{"compound": "monoclinic Al2 N4 Sn1 Zn1", "space_group": "Pm", "system": "+2% isotropic strain within the (001) plane", "method": "r²SCAN", "distance from Al to its farthest first-shell neighbor [Å]": 2.012, "strain perpendicular to the (001) plane [%]": -1.367}
{"compound": "monoclinic Al2 Cd2 F2 Ge1 O8 Si1", "space_group": "C2", "system": "-1.6% uniaxial strain parallel to [010]", "method": "HSE", "distance from Al to its farthest first-shell neighbor [Å]": 1.894, "mean lateral strain ε_lat [%]": 0.582}
{"compound": "IrCoRhAl4", "space_group": "Amm2", "method": "r²SCAN", "distance from Al to its farthest first-shell neighbor [Å]": 3.075}
{"compound": "monoclinic Al1 Ga1 N2", "space_group": "Cm", "system": "-2.4% isotropic strain within the (001) plane", "method": "r²SCAN", "distance from Al to its farthest first-shell neighbor [Å]": 1.892, "strain perpendicular to the (001) plane [%]": 1.700}